Simulation summary

At the ωB97M-V/SMD//B3LYP-D4 level, the aqueous cleavage of the Si-N bond of Si(NH2)F2-NH2 (a cluster model of silicon nitride) by acid hydrolysis with H3O⁺ (3 further explicit waters, etchant at 1 mol/L, associative path) (remark: this method missed its lab check; in ωB97M-V/SMD it lies below a neighboring minimum, so is no barrier from that side) shows a free energy of the third activated complex (H transfer) relative to the sum of the individual reactant free energies at 25 °C of -28.0 kJ mol⁻¹.
According to r2SCAN+rVV10 with spin–orbit coupling, NH on Se's site in free-standing monolayer InSe (remark: such values missed their lab check) has a (+/0) charge transition level above the VBM of -1.00 eV, a (+/0) charge transition level below the CBM of 3.05 eV and a charge-state transition energy E(+1/0) on the absolute vacuum scale of -7.24 eV.
According to PBEsol ΔSCF on r2SCAN+rVV10 geometries, a C atom (bonded to 3 F and C; one of 2 alike) of intact adsorbed hexafluoroacetylacetone (enol) on pristine NiAl(110) (θ = 1.08 nm⁻²) (remark: not checked against measurements) has a core-level C 1s binding-energy shift (relative to C bonded to 3 F and C in gaseous Hhfac, 1.34, 1.34, 1.34 and 1.52 Å from its heavy neighbours, after adding the adsorbate-free surface's work function) of -2.69 eV.
According to r2SCAN-D4/SMD//B3LYP-D4 with 12 explicit outer waters, the aqueous-phase ligand exchange between [Ti(OH)4(H2O)2] and CH2O2 yielding [TiO(CHO2)(OH)(H2O)3] + H2O (ligand, in any protonation state: formate) (remark: not checked against measurements, and ωB97M-V/SMD's mean absolute error on binding constants is 1.8 log units) has a logarithmic equilibrium constant log K at 25 °C of 6.4.
At the RPBE on rescaled r2SCAN geometries level, the Pt–Pt solute pair (both atoms on Ni lattice sites) in NiSi [Pnma] (MnP structure, 96-atom host supercell, relaxed distance 2.74 Å, ideal site distance 2.65 Å, 3 common host neighbors) (remark: not checked against measurements) shows a pair binding energy (positive when binding is favorable) of -0.042 eV.
At the rev-vdW-DF2//r2SCAN+rVV10 level, MeCHO adsorbed on amorphous SiO2 with 4.1 F per nm² (coverage 0.69 per nm², reacted: its O on 1 Si, 1 of its C on 1 O, inserted into a surface bond, and in the surface 1 Si-O bond opened) (remark: not checked against measurements; one small patch, and a learned potential made the glass; the surface is metastable, as it has a lower form; other products may be lower) shows a reactive adsorption energy from the gas (negative if exothermic) of -0.99 eV.
According to a mean-field microkinetic model on optB88-vdW//rev-vdW-DF2 (worse than guessing on published processes), thermal ALD of PtSi on Si-terminated PtSi(011) (axes b < a < c) from Pt(CH3)2(CO)2, then Si2H6 (doses: 10 Pa for 2 s then 100 Pa for 10 s, with 5 s purges) (remark: this model missed its lab check; growth from the precursor alone may be false; the model has no sink for the precursor's carbon, so any that stays limits growth; saturation is unsure, as dense layers rebuild the surface; no growth of PtSi, with solid C favoured; that may be false, as this functional puts deposition too far uphill; not yet steady) has a net Pt growth per cycle at 200 °C of 0.013 atoms/nm² and a net Si growth per cycle at 200 °C of 0.013 atoms/nm².
According to rev-vdW-DF2, SiHF3/CoSi2(111) (Si-terminated) has a ΔZPE of adsorption of 0.02 eV, a net Bader charge of the adsorbate of -0.05 e, a change in work function due to adsorption of one adsorbate per 1.12 nm² of 0.19 eV and a largest harmonic frequency of the adsorbed species of 2284 1/cm.
According to ωB97X-D3(BJ), gaseous ReO2Cl2⁻ (singlet, anion of: dichlorodioxorhenium) has a Hirshfeld charge on Re of 0.43 e, a Hirshfeld partial charge on each oxygen atom of -0.38 e and a Hirshfeld partial charge on each chlorine atom of -0.33 e.
At the hybrid DFT (HSE06) level, Ba_Cu in Cu2O [Pn-3m] (remark: a further charge may be stable; this method missed its lab check) shows a highest stable defect charge state of 1 e and a lowest charge state that is stable of 0.00 e.
At the HSE06+rVV10 on r2SCAN+rVV10 geometries level, single Zn atom on freestanding pristine monolayer PtSe2 in the 1T phase (adatom at its adsorption site, supercell with 48 sheet atoms) shows a HOMO energy relative to the vacuum level on the atom's side of -5.39 eV and a LUMO energy relative to the vacuum level on the atom's side of -3.96 eV.
According to scalar-relativistic r2SCAN, the hydrogen–lanthanum neutral-atom pair in isolation (lowest electronic state found, classical scattering, repulsive part of the potential, H projectile on a stationary La target, lab-frame energy) (remark: not checked against measurements) has a stopping cross section due to elastic nuclear collisions at 101 eV of 1.95 eV Å², a stopping cross section due to elastic nuclear collisions at 302 eV of 2.67 eV Å², a stopping cross section due to elastic nuclear collisions at 1007 eV of 3.22 eV Å² and a stopping cross section due to elastic nuclear collisions at 3022 eV of 3.19 eV Å².
According to r2SCAN+rVV10, the reaction Ru(dmbd)(CO)3 → C9H9O3Ru* + H* (by C-H scission; Ru(dmbd)(CO)3 = tricarbonyl(2,3-dimethylbutadiene)ruthenium) on bare W(110) (1.13 nm² cell) (remark: this method missed its lab check on barriers) has an activation energy from the adsorbed state of 0.91 eV and an apparent activation energy relative to the separated reactants of -4.83 eV.
At the transition-state theory on rev-vdW-DF2//r2SCAN+rVV10 level, the reaction [C2H3O2]* + Ru(EtCp)2 → EtCp* + [C2H3O2]Ru(EtCp)* (Ru(EtCp)2 = bis(ethylcyclopentadienyl)ruthenium) at a full inhibitor layer of acetic acid (bound by AcOH + OH* → C2H3O2* + H2O; 5.4 per nm²), less one molecule per cell, on amorphous Al2O3 with 7.2 OH/nm² (A = 1.11 nm², P = 10 Pa) (remark: not checked against measurements; from a constrained structure, not a true saddle; one patch of a glass that a learned potential made; the final products' energy is unknown; the reference layer relaxed to a lower form; the slab has a lower form; with estimated vibrations) shows a log10(r_net / s⁻¹) per site at 150 °C, competing reactions neglected of -45.0, a log10(r_net / s⁻¹) per site at 250 °C, competing reactions neglected of -36.9 and a log10(r_net / s⁻¹) per site at 350 °C, competing reactions neglected of -31.4.
According to PBE0-D3(BJ) on r2SCAN+rVV10 geometries, one triplet O2 molecule in amorphous carbon-doped silicon oxide (SiCOH) with a methyl/Si molar ratio of unity (represented by Si22C22O33H66) (deepest energy well in a single cell, centered 1.1 Å from the closest atom of the undisturbed matrix, with a closest contact of 2.60 Å between O and H) (remark: not checked against measurements; the glass is a bond-switching model; the search can miss sites where the gas takes an electron or reacts) has an insertion energy (from the gas phase, negative when bound) of -0.16 eV.
According to LAK on r2SCAN geometries, an O atom (bonded to 3 In at 1.99 to 2.11 Å) in amorphous In2O3 (defect-free, quenched sample 3) (remark: such values missed their lab check; a learned potential made the glass) has a C_Q(¹⁷O) of 4.61 MHz.